Computed values

Zr4Co4AlGa in C2/m; PET-OMat-S (machine-learned potential); bulk modulus: 141 GPa
Sr-Ag-Zn-In compound SrAgZn₂In in #44, (0 1 0) surface, t_film = 8.7 Å; HSE06 hybrid DFT; theoretical E_gap: 0.00 eV
BSF in Amm2, neutral S vacancy, 24-atom cell; r2SCAN+D3(BJ); theoretical width of the largest electronic gap close to EF: 3.146 eV; theoretical electronic gap between occupied and empty levels: 3.146 eV
Sr2Cu4GeP3 in P-4m2; r2SCAN meta-GGA; N(E) within ~0.4 eV of EF: 0.290 states/eV per atom
Hf-Zr-Al compound Hf₂ZrAl in #123; DFT-LDA; N(E) within ~0.4 eV of EF: 0.817 states/eV per atom
Ag-Cu compound AgCu₂ in #227, Ag_Cu⁰, supercell of 48 atoms, under copper-rich conditions; DFT (PBEsol); formation enthalpy: 0.26 eV
perovskite rubidium copper trifluoride in #140; SevenNet-l3i5 (machine-learned potential); elastic stiffness constant C44: 24.54 GPa; VRH Poisson's ratio: 0.259; longitudinal sound velocity vl (polycrystalline): 3.436 km/s; transverse wave speed cT in a polycrystalline solid: 1.959 km/s; θD from elastic constants: 262.4 K
SC16 gallium(III) arsenide, Sb_Ga, 1/32 substitution; r2SCAN meta-GGA; a: 6.984 Å; average distance from the impurity site to the 4 nearest atoms: 2.715 Å; ΔV/V (per-atom volumes): 0.931 %
KLaSiSe4 in P21, neutral La vacancy, 28-atom cell; DFT (PBEsol) (remark: doubtful); total magnetization of the cell: 0.202 μ_B; highest spin moment of any atom: 0.020 μ_B
ytterbium iron germanide YbFe₂Ge₂ in #139, (1 0 0) surface, t_film = 3.9 Å; HISS (remark: doubtful: it includes the strain energy of another functional's geometry); surface formation energy: 1.11 J/m²
La₂YNi₂B₂N₃ in #139; r2SCAN meta-GGA; a: 3.680 Å; lattice parameter c: 19.73 Å
CaH₂O₂-II, V_H⁰ (site 2 of 2), supercell size: 40 atoms; Hartree-Fock; total magnetization of the cell: 1 μ_B; highest spin moment of any atom: 0.851 μ_B
La5RuTe4 in I4/m; PET-OMAD-S (machine-learned potential); bulk modulus: 53 GPa
M'-YTaO4 in P2/c, Ir substituting for Y, 1 in 4; HSE06 hybrid DFT; a: 4.965 Å; length of lattice vector b: 5.721 Å; lattice parameter c: 5.215 Å; average distance from the impurity site to the 8 nearest atoms: 2.346 Å; ΔV/V (per-atom volumes): 0.613 %
Bi₄SeTe₅ (0 1 0) surface in #12, t_film = 8.7 Å; HSE12; theoretical E_gap: 0.71 eV
Nb-V compound Nb₃V in #225; PET-MAD-S 1.6 (machine-learned potential); longitudinal sound velocity vl (polycrystalline): 4.362 km/s; transverse wave speed cT in a polycrystalline solid: 1.546 km/s; θD from elastic constants: 203.0 K; vs experiment: Nb0.75V0.25 (alloy, Im-3m): Debye temperature 278 K (calorimetric)